Simulation summary

Compound & Case & Theory & Remark & q(EF = E_VBM), Si [e] & Stable charge state at the Si CBM [e] \\
\hline
chlorine–oxygen-vacancy complex in the vicinity of the Si(001)–Si4O5N2 interface & 0.3 Å into the a-Si4O5N2 from interface 1 & HSE06 hybrid DFT & one site in one model; shallow levels aren't counted; the passivant doesn't stay bonded at the defect; its depth differs with its charge & 1 & -1 \\